At the HLE17 level, O6SrTeZr (P312, no. 149) shows a strong optical absorption onset E_onset at 10 μm⁻¹ of 4.353 eV, a 589 nm reflectivity of 9.425 %, a refractive index at 589 nm of 1.886, a k (589 nm) of 0.000, a refractive index at 193 nm of 2.020 and a k (193 nm) of 0.526.

According to TASK, Ba3Ga3O14SbSi2 (P321, no. 150) has a strong optical absorption onset E_onset at 10 μm⁻¹ of 6.006 eV, a 589 nm reflectivity of 6.508 %, a refractive index at 589 nm of 1.685, a k (589 nm) of 0.000, a refractive index at 193 nm of 1.868 and a k (193 nm) of 0.241.

At the B3PW91 level, AlGaSSeTe (P1, no. 1) shows a strong optical absorption onset E_onset at 10 μm⁻¹ of 3.667 eV, a 589 nm reflectivity of 19.58 %, a refractive index at 589 nm of 2.587, a k (589 nm) of 0.000, a refractive index at 193 nm of 2.712 and a k (193 nm) of 2.090.

According to HSE06+D3, MgSc2SnO6 (P-3m1) has a strong optical absorption onset E_onset at 10 μm⁻¹ of 5.093 eV, a 589 nm reflectivity of 10.04 %, a refractive index at 589 nm of 1.927, a k (589 nm) of 0.013, a refractive index at 193 nm of 2.186 and a k (193 nm) of 0.383.